First-principles data

LiRbH2Cl4 (space group I422, #97) by PBEsol+D3(BJ) => average electron effective mass 0.49 mₑ
Ta2HfN (space group P4/nmm, #129) by DFT-r2SCAN => intrinsic resistivity at 300 K 34.3 micro-ohm cm